Computed values

When HoY3Fe4Ge8O28 (P1) is calculated with r²SCAN+U, the V/N is 12 A^3/atom.